Simulation summary

a mean-field microkinetic model on optB88-vdW//rev-vdW-DF2 (worse than guessing on published processes) predicts that thermal ALD of W on W(110) from WBr5, then CH3CH2I, then H2 (doses: 10 Pa for 2 s then 100 Pa for 10 s then 100 Pa for 10 s, with 5 s purges) (remark: this model missed its lab check; depends on steps whose barriers are unknown; no growth of W, with solid WC favoured; that may be false, as this functional puts deposition too far uphill; the outcome rests on a by-product's vapour pressure, which is very unsure) has a net number of W atoms deposited per unit area per cycle at 200 °C of 0.00 atoms/nm².